Computed values

PBEsol gives the v_Pt (q = 0) defect in RhCo5Pt2 intermetallic (I4/mmm) (32-site supercell, all Δμ = 0 relative to the elemental phases) an energy of formation of 2.56 eV.
SevenNet-l3i5 (machine-learned potential) predicts that the As_Sb (q = 0) defect (next to 4 Ga) in InGa2AsSb2 (P3m1) (24-site supercell, all Δμ = 0 relative to the elemental phases) has an energy of formation of -0.24 eV.
HSE06 gives the O_i (q = 0) defect in Ti2CSb (R-3m) (28-site supercell, all Δμ = 0 relative to the elemental phases) (remark: doubtful: it includes the strain energy of another functional's geometry) an energy of formation of -2.21 eV.
r²SCAN predicts that the v_Sr (q = 0) defect (5-fold site) in Ba2Sr3In5Sn intermetallic (P-6m2) (33-site supercell, all Δμ = 0 relative to the elemental phases) has an energy of formation of 2.09 eV.
SG4 predicts that a neutral Zn vacancy (next to 10 Zn) in SrAuZn11 (P-1) (26-atom cell, from the pure elements) (remark: doubtful: it includes the strain energy of another functional's geometry) has an energy of formation of 1.00 eV.
PET-OMat-S (machine-learned potential) predicts that the v_Al (q = 0) defect in CuGa4Al intermetallic (I4/mcm) (24-site supercell, all Δμ = 0 relative to the elemental phases) has an energy of formation of 0.18 eV.
PBEsol gives a neutral He interstitial in Ca3Au9Sn2 (C2/m) (28-atom cell, from the pure elements) an energy of formation of 1.10 eV.
r²SCAN predicts that the Ta_Mo (q = 0) defect (site 3 of 5) in TaMo10 intermetallic (C2/m) (33-atom host supercell, Ta-rich regime) has an energy of formation of -0.60 eV.
LDA predicts that the v_Mo (q = 0) defect (site 3 of 3) in Ta6Mo5Co intermetallic (Immm) (24-site supercell, all Δμ = 0 relative to the elemental phases) (remark: doubtful: it includes the strain energy of another functional's geometry) has an energy of formation of 3.43 eV.
r²SCAN predicts that the v_Zr (q = 0) defect (14-fold site) in zirconium iridium telluride (Zr6IrTe2) (P31m) (27-site supercell, all Δμ = 0 relative to the elemental phases) has an energy of formation of 2.63 eV.
r²SCAN predicts that a neutral Co-on-Ge antisite in Y2Co3Ge (P63/mmc) (36-atom cell, from the pure elements) (remark: doubtful: the cells may be in different spin or electronic states, so their differences needn't come from the stated change) has an energy of formation of -0.83 eV.
rVV10 predicts that a neutral Se-on-Mo antisite (site 3 of 3) in Mo3ReS4Se4 (Pmm2) (24-atom cell, from the pure elements) has an energy of formation of 5.32 eV.